First-principles data

A surface Hf atom (bonded to 6 O, and to N of the adsorbate; 1.7 Å below the adsorbate-free surface's top heavy atom; one of 2 alike) beside the adsorbed product of the step O-H* + Hf(NEt2)4 → O-Hf(NEt2)3* + HNEt2 on hydroxylated monoclinic HfO2(-111), with 2.3 terminal OH and 2.3 bridging OH per nm² (coverage 0.76 per nm²) was studied in PBEsol ΔSCF on r²SCAN+rVV10 geometries (remark: its lab check passed, but had no case like this; the product may have lower forms; less sure for a transition metal in a compound), where its Hf 4f7/2 BE shift from the substrate signal equals 0.00 eV.